Calculated properties

At the DFT-PBEsol level, tetragonal PbSi6C7 [I-4m2] (remark: without LO-TO splitting) shows a highest-frequency Γ mode without LO–TO splitting of 892 cm-1.

At the DFT-PBEsol level, tetragonal HfRhPtMg [I-4m2] shows a computed band-gap energy of 0.00 eV.

At the DFT-PBEsol level, tetragonal CaCo2Si2 [I4/mmm] (ε_[110] = +3%, uniaxial) (remark: without LO-TO splitting) shows a highest-frequency Γ mode without LO–TO splitting of 392 cm-1.

At the hybrid DFT (HSE06) level, orthorhombic SrGa2Se2Te2 [Cccm] shows a computed minimum vertical band gap of 1.956 eV.

According to hybrid DFT (HSE06), tetragonal TiNb2Al2 [P4/mbm] (remark: without LO-TO splitting) has a highest-frequency Γ mode without LO–TO splitting of 475 cm-1.

According to OFR2, cubic LiCoNiGe [F-43m] has a density of states within about 0.4 eV of the Fermi energy of 0.535 states/eV per atom.

At the hybrid DFT (HSE06) level, orthorhombic Sc3Sb2Se [Immm] (ε_[100] = -3.6%, uniaxial) shows a computed band-gap energy of 0.00 eV.

At the revPBE0 level, rhombohedral Sn4SSeTe2 [R3m] (biaxially strained by +2.4% in the (11-20) plane) shows an average in-plane normal stress (+ tensile, − compressive) of 1.084 GPa.

At the DFT (r2SCAN) level, TaNbWMo [I4/mmm] (-0.5% biaxial strain in the (001) plane) shows a perpendicular strain ε⊥ along the (001) normal of 0.448 %.

According to SevenNet-0 (machine-learned potential), tetragonal LiRuBr4 [I-4] (remark: without LO-TO splitting) has a highest-frequency Γ mode without LO–TO splitting of 245 cm-1.

At the hybrid DFT (HSE06) level, tetragonal Cu3InSb2 [I4/mmm] shows a computed band-gap energy of 0.00 eV.

At the hybrid DFT (HSE06) level, tetragonal Co2Ni3Ag [P4/mmm] (+1.5% (001) biaxial strain, out-of-plane dimension fixed) shows a net magnetization of 1.13 Bohr magnetons per atom.

According to SG4, cubic CaYCuGa [F-43m] has an E_form of -0.31 eV atom⁻¹.

According to DFT (r2SCAN), BeTlAlSe4 [I-4] has a computed band-gap energy of 1.17 eV.

According to hybrid DFT (HSE06), Ga3AlAs3Sb [R3m] (+3.6% shear strain between [0001] and [1-100]) has a computed minimum vertical band gap of 0.660 eV, a strain energy Es of 3.805 meV atom⁻¹ and a σ_shear of 1.399 GPa.

According to DFT (r2SCAN), LaCu2Au [P4/mmm] (on the lattice of LaPd2Au) has a mean nearest-neighbour distance of 2.997 Å and a mean Cu-site bond distance (CN = 12) of 3.024 Å.